{"compound": "Ru(EtCp)2 adsorbed on bare Al(111)", "system": "coverage 0.91 per nm², intact", "method": "r2SCAN+rVV10", "adsorption-induced work function change [eV]": -0.36}